{"compound": "La₄TcCl₅", "space_group": "C2/m, no. 12", "method": "r²SCAN+rVV10", "volume magnetization μ0M [T]": 0.010, "spin polarization of the density of states at the Fermi level [%]": -11}
{"compound": "Ag₂U₃S₈", "space_group": "C2/m, no. 12", "method": "r²SCAN+rVV10", "volume magnetization μ0M [T]": 0.073}
{"compound": "CsKPuCl₆", "space_group": "P-31c, no. 163", "method": "r²SCAN+rVV10", "volume magnetization μ0M [T]": 0.14}
{"compound": "Y₄Zr", "space_group": "I4/m, no. 87", "method": "r2SCAN meta-GGA", "volume magnetization μ0M [T]": 0.010, "spin polarization of the density of states at the Fermi level [%]": -7}
{"compound": "FeNi₉Ga₂", "space_group": "P4/mmm, no. 123", "method": "r2SCAN meta-GGA", "volume magnetization μ0M [T]": 0.64, "spin polarization of the density of states at the Fermi level [%]": -47}
{"compound": "Li4PdGaO6", "space_group": "C2", "method": "r2SCAN meta-GGA", "volume magnetization μ0M [T]": 0.11, "spin polarization of the density of states at the Fermi level [%]": -97}
{"compound": "YSc₁₂Zr₅", "space_group": "C2/m, no. 12", "method": "r2SCAN meta-GGA", "volume magnetization μ0M [T]": 0.081, "spin polarization of the density of states at the Fermi level [%]": -4}
{"compound": "RbBaNpO₄", "space_group": "I4mm, no. 107", "method": "r2SCAN meta-GGA", "volume magnetization μ0M [T]": 0.18}
{"compound": "CuTi(PO₄)₂", "space_group": "P1, no. 1", "method": "r2SCAN meta-GGA", "volume magnetization μ0M [T]": 0.081, "spin polarization of the density of states at the Fermi level [%]": -100}
{"compound": "LaNiPt₂", "space_group": "R-3m, no. 166", "method": "r2SCAN meta-GGA", "volume magnetization μ0M [T]": 0.073, "spin polarization of the density of states at the Fermi level [%]": -17}
{"compound": "MnPtZn₂", "space_group": "Fm-3m, no. 225", "method": "r2SCAN meta-GGA", "volume magnetization μ0M [T]": 0.81, "spin polarization of the density of states at the Fermi level [%]": 2}
{"compound": "C₂H₇GdO₈S", "space_group": "P-1, no. 2", "method": "r²SCAN+rVV10", "volume magnetization μ0M [T]": 0.47}
{"compound": "Gd₂Pd₃PtSn₂", "space_group": "P3m1, no. 156", "method": "r2SCAN meta-GGA", "volume magnetization μ0M [T]": 1.03, "spin polarization of the density of states at the Fermi level [%]": -5}
{"compound": "Eu₃Ga₈", "space_group": "Immm, no. 71", "method": "r2SCAN meta-GGA", "volume magnetization μ0M [T]": 1.02, "spin polarization of the density of states at the Fermi level [%]": 48}
{"compound": "Fe₆Ni₅Ga", "space_group": "Immm, no. 71", "method": "r2SCAN meta-GGA", "volume magnetization μ0M [T]": 1.70, "spin polarization of the density of states at the Fermi level [%]": -52}
{"compound": "CaLaSi", "space_group": "Pnma, no. 62", "method": "r2SCAN meta-GGA", "volume magnetization μ0M [T]": 0.13, "spin polarization of the density of states at the Fermi level [%]": 85}